Compound, Space group, System, Functional, Work function [eV]
(001)-oriented Ca₂Ni surface, Cmcm, 11.9 Å thin film, r²SCAN, 2.69
(001)-oriented Rh₂Sn surface, Pnma, 16.0 Å thin film, SOGGA, 4.58
(100)-oriented Ba₂Bi surface, I4/mmm, 10.4 Å thin film, r²SCAN, 2.08
(100)-oriented RbAgGaF₆ surface, C2, 5.7 Å thin film, LDA, 7.38